Calculated properties

Calculations on beta-MgH2 (Pa-3) with r2SCAN yield an incompressibility of 59 GPa. In experiments on MgH2 (distorted CaF2 type), the bulk modulus is 47.4 GPa. Calculations on Mg8Ni3Mn2O13 (P1) with r2SCAN yield a ρ_calc of 4.65 g cm⁻³, an energy above the lowest-energy combination of other phases of 49 meV/atom and a cohesive energy Ec of 5.11 eV/atom. With r2SCAN, we obtain for AlTi4N5(10-13) surface (P3m1) a specific surface energy of 1.46 J/m^2. Calculations on rock-salt CaSe (temperature: 300) with HSE06 yield a lattice thermal conductivity along the c axis at 300 K (BTE, HSE06) of 15.00 W/mK. With r2SCAN, we obtain for KBiTi2O6 (Pma2) a net spin moment of 0.00 μB per atom. With AMSET without the carriers' screening of phonons (r2SCAN's bands fitted to HSE06's, with spin-orbit coupling), we obtain for Cs2PdI2Cl4 (I4/mmm) a μh (AMSET, 300 K) of 4 cm² V⁻¹ s⁻¹, a (S²σ)_max for hole doping (AMSET, T = 300 K) of 2.5 μW/(cm K²), an AMSET-predicted Seebeck coefficient α at nh = 10¹⁹ cm⁻³ and T = 300 K of 357 μV/K, a ZT_max (p-type, T = 300 K, κph assumed) of 0.06, a hole drift mobility along the second-best axis at T = 300 K from AMSET of 3 cm² V⁻¹ s⁻¹ and a polar optical phonon scattering rate of holes in the pure crystal at 300 K of 274.4 per ps. With r2SCAN, of the electrons alone, at long wavelengths, we obtain for TaO(AsO4) (P4/n) a birefringence Δn of 0.031 and a RI of 2.005. With r2SCAN, with independent particles, we obtain for Ti2C (P4_2/mnm) an Im(ñ) of the film at 365 nm of 2.20 and a real part of the film's complex refractive index at 365 nm of 2.76. Calculations on Li2Al4Te7 (C2) with r2SCAN yield a formation energy per atom of -0.74 eV/atom. Calculations on Rh3B2 (R-3c) with r2SCAN yield a cell volume per atom of 11.0 Å³/atom. With r2SCAN+rVV10, we obtain for Cs2(NO3)(N3) (R3m) a ρ_calc of 3.06 g cm⁻³, an energy above the lowest-energy combination of other phases of 115 meV/atom and a cohesive energy Ec of 3.92 eV/atom. With a symmetry test for piezoelectricity, we obtain for AlN (Fm-3m) a highest piezoelectric coupling k² for thickness-longitudinal vibration of 0.0 %, a maximum longitudinal piezoelectric strain coefficient of 0.0 pC/N, a magnitude of the longitudinal piezoelectric coefficient d33 along c of 0.0 pC/N, a largest e33 over all crystal orientations of 0.00 C m⁻², a maximum e31,f of 0.00 C m⁻² and a maximum longitudinal piezoelectric voltage coefficient of 0.0 mV m/N.